According to r2SCAN+rVV10, K3TaF8 (space group P63mc) has a mass density of 4.22 g/cm^3, a ΔE vs. competing phases of -16 meV per atom and a cohesive energy E_c of 4.92 eV/atom. According to r2SCAN, Ca2Mo3O8 (space group P63mc) has a mass density of 5.04 g/cm^3, a ΔE vs. competing phases of 35 meV per atom and a cohesive energy E_c of 5.88 eV/atom. According to r2SCAN, orthorhombic CaF2 has a mass density of 3.52 g/cm^3, a ΔE vs. competing phases of 35 meV per atom and a cohesive energy E_c of 5.49 eV/atom. Experiment gives CaF2 (CaF2 type, Fm-3m) a density of 3.18 g/cm³. Experiment gives CaF2 (Fm-3m) a cohesive energy of 370 kcal/mol (total bonding energy per mole of formula units). According to r2SCAN+rVV10, orthorhombic ordered MoTe1.5Se0.5 (space group Cmce) has a mass density of 7.38 g/cm^3, a ΔE vs. competing phases of 10 meV per atom and a cohesive energy E_c of 4.11 eV/atom. According to PBEsol, tetragonal Zr3Fe (space group I-42m) has a mass density of 7.30 g/cm^3, a ΔE vs. competing phases of 28 meV per atom and a density of states at the Fermi energy of 1.31 per eV per atom. According to r2SCAN+rVV10, triclinic CsH2S3 (space group P1) has a mass density of 2.52 g/cm^3, a ΔE vs. competing phases of 35 meV per atom and a cohesive energy E_c of 2.95 eV/atom. According to r2SCAN, monoclinic Hf15Pb6C10 (space group C2/m) has a mass density of 12.92 g/cm^3, a ΔE vs. competing phases of 14 meV per atom, a cohesive energy E_c of 6.91 eV/atom and a density of states at the Fermi energy of 0.28 per eV per atom. According to r2SCAN+rVV10, rhombohedral Ba6Pb7HgSe14 (space group R-3) has a mass density of 6.71 g/cm^3, a ΔE vs. competing phases of 54 meV per atom and a cohesive energy E_c of 3.96 eV/atom.